Simulation summary

Calculations on an unsupported 8-cation-layer (101) slab cleaved from ferroelectric o-HfO2 (Pca21) (bulk polarization along c, pristine surfaces) with one-shot HSE06 on r²SCAN+rVV10 orbitals and geometries (remark: not checked against measurements; it may have no barrier to the lower form; only metastable; the k-mesh can miss a band edge) yield an EA (bulk band edge, positive polar face) of 0.06 eV and an electron affinity χ of the negatively poled surface, referenced to the bulk conduction band minimum of 2.69 eV.

Calculations on a slab model of the orthorhombic Pbcn Hf0.5Zr0.5O2 (010) surface (free-standing, 6 cation layers) (Miller indices referred to a 4.9 × 5.7 × 5.2 Å cell, alternating Hf and Zr planes, clean surface) with one-shot HSE06 on r²SCAN+rVV10 orbitals and geometries (remark: not checked against measurements; the k-mesh can miss a band edge) yield a χ (from bulk CBM, face with higher E_vac) of 2.37 eV and an electron affinity measured from the bulk EC to the lower of the two surface vacuum levels of 2.05 eV.